Calculated properties

At the harmonic transition-state theory on RPBE//rev-vdW-DF2 level, the surface reaction MoCl<sub>5</sub>(ads) + AlH<sub>2</sub>(ads) → MoCl<sub>4</sub>(ads) + AlH<sub>2</sub>Cl(ads) on Mo(110) (remark: only an estimate, as no saddle converged) shows a log10 of the forward rate coefficient in s⁻¹ per surface site at 200 °C, for unit coverages of the reactants of 8.3, a log10 of the forward rate coefficient in s⁻¹ per surface site at 300 °C, for unit coverages of the reactants of 9.0, a log10 of the forward rate coefficient in s⁻¹ per surface site at 400 °C, for unit coverages of the reactants of 9.6 and a log10 of the reverse rate constant in s⁻¹ at 300 °C, per site at unit coverages of -3.2.